First-principles data

| compound | space group | theory | remark | result |
|---|---|---|---|---|
| Ac2H4S2Sr | I4/mmm | r²SCAN+D3(BJ)-ATM | - | orientationally averaged effective hole mass (harmonic average) 0.477 m_e |
| Li2SrGeSe2S2 | Fmm2 | r2SCAN meta-GGA | - | orientationally averaged effective hole mass (harmonic average) 0.768 m_e |
| SSe4Sr5 | I4/mmm | r2SCAN meta-GGA | - | orientationally averaged effective hole mass (harmonic average) 0.495 m_e |
| BiSe4Ta | I41/a | r²SCAN+D3(BJ)-ATM | - | orientationally averaged effective hole mass (harmonic average) 0.542 m_e |
| Sn3SiO8 | Immm | AM05 | - | orientationally averaged effective hole mass (harmonic average) 1.381 m_e |
| Mg2O7V2 | C2/m | DFT (PBEsol) | - | orientationally averaged effective hole mass (harmonic average) 1.971 m_e; isotropic shear modulus μ (Hill approximation) 44.32 GPa; Hill-averaged Young's modulus 117.6 GPa; Poisson's ratio (Hill) 0.327; longitudinal wave velocity of the polycrystalline aggregate 7.239 km s⁻¹ |
| MnNiO6Pd | P312 | optB86b-vdW+U | - | orientationally averaged effective hole mass (harmonic average) 1.268 m_e; maximum spin magnetic moment on a single atom 3.195 μB |
| BiNa2SbSe4 | P2/m | r2SCAN meta-GGA | doubtful | orientationally averaged effective hole mass (harmonic average) 0.785 m_e |
| BeLi2SiTe4 | I-4 | r2SCAN meta-GGA | - | orientationally averaged effective hole mass (harmonic average) 0.385 m_e |
| BeHg2ZnTe4 | R3m | r2SCAN meta-GGA | - | orientationally averaged effective hole mass (harmonic average) 0.125 m_e |
| Be2CdTe4Zn | Pc | DFT (PBEsol) | - | orientationally averaged effective hole mass (harmonic average) 0.316 m_e; isotropic shear modulus μ (Hill approximation) 26.82 GPa; Hill-averaged Young's modulus 68.68 GPa; Poisson's ratio (Hill) 0.280; longitudinal wave velocity of the polycrystalline aggregate 3.950 km s⁻¹ |
| AlAsO4 | Cmcm | LAK | doubtful | orientationally averaged effective hole mass (harmonic average) 2.862 m_e |
| NNaSr | I4mm | SCAN | - | orientationally averaged effective hole mass (harmonic average) 0.681 m_e |
| MgSe4Te2Zn5 | Cm | DFT (PBEsol) | - | orientationally averaged effective hole mass (harmonic average) 0.302 m_e; isotropic shear modulus μ (Hill approximation) 22.16 GPa; Hill-averaged Young's modulus 58.60 GPa; highest Γ-point phonon frequency of the simulation cell 318.1 1/cm; Poisson's ratio (Hill) 0.322; longitudinal wave velocity of the polycrystalline aggregate 4.053 km s⁻¹ |
| Sr2SCl2 | R-3m | rev-vdW-DF2 | - | orientationally averaged effective hole mass (harmonic average) 1.187 m_e; isotropic shear modulus μ (Hill approximation) 11.54 GPa; Hill-averaged Young's modulus 29.27 GPa; second-order elastic constant C11 57.72 GPa; second-order elastic constant C12 16.06 GPa |
| Cu3RbSe2 | P-3m1 | DFT-LDA | doubtful: it relaxed to a cell whose proportions differ from the given one's by over 8% | orientationally averaged effective hole mass (harmonic average) 0.479 m_e |
| BaCaGe4Se10 | P1 | TM | - | orientationally averaged effective hole mass (harmonic average) 0.650 m_e |
| Hf3SSe5 | R3 | rVV10 | - | orientationally averaged effective hole mass (harmonic average) 0.480 m_e |
| AlNbO4 | Pnc2 | AK13 | - | orientationally averaged effective hole mass (harmonic average) 2.290 m_e |
| BaCCsFO3 | P-6m2 | SCAN+rVV10 | doubtful | orientationally averaged effective hole mass (harmonic average) 5.040 m_e |
| BrLaO2Pb | I4mm | WC | - | orientationally averaged effective hole mass (harmonic average) 2.679 m_e |
| GeP2Sr | I-42d | DFT-LDA | - | orientationally averaged effective hole mass (harmonic average) 0.303 m_e |
| K2Nb5O16Ta | P1 | DFT (PBEsol) | doubtful: the cell isn't fully relaxed | orientationally averaged effective hole mass (harmonic average) 2.035 m_e; isotropic shear modulus μ (Hill approximation) 47.25 GPa; Hill-averaged Young's modulus 120.8 GPa; Poisson's ratio (Hill) 0.278; longitudinal wave velocity of the polycrystalline aggregate 5.441 km s⁻¹ |
| Li4AuI2Cl | P2/m | r²SCAN+D3(BJ)-ATM+SOC | doubtful | orientationally averaged effective hole mass (harmonic average) 0.559 m_e |